Cs2InCl5 (P4/mmm), +0.5% uniaxial strain along [100]
functional: LDA
remark: doubtful
hole mass (harmonic mean over directions): 1.829 m_e